Calculated properties

DFT (r2SCAN) run on interstitial H close to the interface of HfO2 on the In-terminated (001) surface of InP, 4.5 Å into the InP from interface 2, the lower cation-terminated (001) face of InP against HfO2, bonded to 1 H at charge +1, bonded to 1 In at charge -1 (remark: one site in one model; a metastable level in HSE06; its depth differs with its charge; the same calculation in HSE06 missed its lab check) finished: trap energy ET − EV for the 0/-1 transition, with respect to the InP valence band = 0.65 eV
TASK run on an O vacancy near the interface of Al2O3 on In-terminated InP(001), 0.1 Å into the amorphous Al2O3 from interface 1, the upper cation-terminated (001) face of InP against Al2O3 (remark: one site in one model; includes a wider rearrangement of the stack; a lower structure may be missing; the same calculation in HSE06 missed its lab check) finished: trap energy ET − EV for the +2/0 transition, with respect to the InP valence band = 0.08 eV